Simulation summary

Formula  Symmetry  System  Functional  Result
CaCdSn  P-62m  119Sn Mössbauer spectrum  r2SCAN  average Mössbauer isomer shift (IS) referenced to CaSnO3 or SnO2 1.87 mm/s
MnPd4Pt  #10  -  r2SCAN  single-crystal elastic constant C11 274 GPa; single-crystal elastic constant C12 144 GPa; single-crystal elastic constant C13 130 GPa; single-crystal elastic constant C22 270 GPa; single-crystal elastic constant C23 122 GPa; single-crystal elastic constant C33 304 GPa
Y3In  #139  -  r2SCAN  orbital-resolved DOS at E_F for Y 4d (eV⁻¹ per Y atom) 0.82; orbital-resolved DOS at E_F for In 5s (eV⁻¹ per In atom) 0.006; orbital-resolved DOS at E_F for In 5p (eV⁻¹ per In atom) 0.14
ordered BeSn0.5Si0.5P2  #82  -  r2SCAN  electron effective mass in the ab plane 0.30 m_e; m_e*[001] 0.73 m_e